DFT results

[r²SCAN] amorphous Ga-Zn-O with Ga:Zn = 5:1, Ga atom (bonded to 4 O; 3.10 Å from the defect) at an O vacancy (charge +2; the missing O was bonded to 3 Ga; nearest metals Ga at 1.9 Å, Ga at 2.8 Å, Ga at 2.9 Å, Ga at 3.1 Å and Ga at 3.6 Å) (remark: such values missed their lab check; a learned potential made the glass; includes a lasting rearrangement of the glass; the sign means little, as η is near 1): ⁷¹Ga quadrupole coupling C_Q (eQV_zz/h) = -26.8 MHz, asymmetry parameter of the nuclear quadrupole interaction = 0.98
[r²SCAN] amorphous In-Ga-O with In:Ga = 1:2, Ga atom (bonded to 4 O; 3.12 Å from the defect) at interstitial H (charge -1; as a hydroxyl; nearest metals Ga at 2.4 Å, In at 2.7 Å, Ga at 2.8 Å, Ga at 3.1 Å and Ga at 3.2 Å) (remark: such values missed their lab check; a learned potential made the glass; metals trap two of the electrons, and in HSE06 such forms are almost never as stable as charge +1; includes a lasting rearrangement of the glass): ⁷¹Ga quadrupole coupling C_Q (eQV_zz/h) = -28.8 MHz, asymmetry parameter of the nuclear quadrupole interaction = 0.84
[LAK on r2SCAN geometries] amorphous Ga-Zn-O with Ga:Zn = 2:1, Ga atom (bonded to 4 O; 3.42 Å from the defect) at an O vacancy (charge +2; the missing O was bonded to 2 Ga and 1 Zn; nearest metals Ga at 2.3 Å, Zn at 2.3 Å, Ga at 2.4 Å, Ga at 3.1 Å and Ga at 3.4 Å) (remark: such values missed their lab check; a learned potential made the glass): ⁷¹Ga quadrupole coupling C_Q (eQV_zz/h) = 17.4 MHz
[r²SCAN] amorphous In-Ga oxide (In:Ga = 1:5), Ga atom (bonded to 5 O at 1.89 to 2.07 Å), defect-free, quenched sample 7 (remark: such values missed their lab check; a learned potential made the glass; the sign means little, as η is near 1): ⁷¹Ga quadrupole coupling C_Q (eQV_zz/h) = -10.2 MHz, asymmetry parameter of the nuclear quadrupole interaction = 0.99
[LAK on r2SCAN geometries] amorphous In-Ga-Zn-O (In:Ga:Zn = 1:4:1), Ga atom (bonded to 5 O; to 6 O without the defect; 2.34 Å from the defect) at an O vacancy (charge +2; the missing O was bonded to 3 Ga; nearest metals Ga at 1.6 Å, Ga at 2.3 Å, Ga at 3.0 Å, Ga at 3.2 Å and Ga at 3.3 Å) (remark: such values missed their lab check; a learned potential made the glass; includes a lasting rearrangement of the glass): ⁷¹Ga quadrupole coupling C_Q (eQV_zz/h) = 7.0 MHz
[HSE06 on r2SCAN geometries] amorphous-phase Ga2O3, Ga atom (bonded to 4 O; 3.80 Å from the defect) at an O vacancy (charge 0; the missing O was bonded to 2 Ga; nearest metals Ga at 1.4 Å, Ga at 1.6 Å, Ga at 2.7 Å, Ga at 3.6 Å and Ga at 3.6 Å) (remark: such values missed their lab check; a learned potential made the glass): ⁷¹Ga quadrupole coupling C_Q (eQV_zz/h) = -19.6 MHz